B2 TiRu in Pm3̄m by PBE → density of states within about 0.2 eV of the Fermi energy 0.257 states/eV per atom, Fermi-surface average of vF 7.063 10⁵ m/s
Co₆TiGe₆ in P6/mmm by PBE → density of states within about 0.4 eV of the Fermi energy 0.819 states/eV per atom
ZrSn2S6 in C2/m by HSE06@PBE → calculated smallest valence-to-conduction band gap at the same k-point 1.980 eV
(112̄0) Al₂CS surface in R3m, d_slab = 5.2 Å by PBE → electron affinity χ 4.33 eV
Al₂Ga₄P₅N in C2, neutral gallium interstitial (Gaᵢ), supercell size: 36 atoms, reference: pure elements by rev-vdW-DF2 (remark: doubtful: it includes the strain energy of another functional's geometry) → ΔEf 3.09 eV
LaGe₂TaO₈ in I4̄m2 by PBEsol → enthalpy of formation -2.34 eV/atom
ordered Hf₀.₅Zr₀.₅Se₂ in C2/m, ultrathin sheet, layer number N = 1 by r²SCAN+D3(BJ) → electron affinity χ 5.08 eV
2H-SnS₂, ultrathin sheet, number of layers: 2 by PBE+D3(BJ) → cleavage energy Ecl 0.33 J/m^2
CsCl in Pm3̄m, bromine substitutional on chlorine (Br_Cl), 1 out of 16 by LDA → a 3.979 angstrom, mean dopant-site bond length (CN = 8) 3.491 angstrom, change in cell volume per atom 0.918 %
Pb₅S₂Se₂Te in R3̄m by PBEsol → volume per atom 28.2 Å³/atom
NbTa₂HfC₄ in P1̄ by r2SCAN → calculated VBM–CBM gap 0.00 eV
ordered Sb₂Se₀.₅Te₂.₅ in P2/m, ultrathin sheet, number of layers: 3 by r²SCAN+D3(BJ) → electron affinity χ 4.35 eV